DFT results

| Crystal | System | Functional | Remark | Change in transition-state energy from the clean surface, with both energies relative to the gas [eV] |
|---|---|---|---|---|
| the reaction N2H4* → 2 NH2* on Ru(0001) precovered with 1.9 (Cp) per nm² | 1.59 nm² cell | optB88-vdW//rev-vdW-DF2 | the same calculation in rev-vdW-DF2 missed its lab check on clean surfaces' barriers; the clean surface's cell may differ in width | 0.46 |
| the reaction Mo(C6H6)* → Mo* + C6H6* on Mo(110) precovered with 4.5 CN per nm² | 1.12 nm² cell | r2SCAN+rVV10//rev-vdW-DF2 | the same calculation in rev-vdW-DF2 missed its lab check on clean surfaces' barriers; the layer rearranges into a higher form than its reference, and a lower one may exist; the clean surface was searched harder than the layer; only an estimate, as no saddle converged; it binds differently on the clean surface | 1.95 |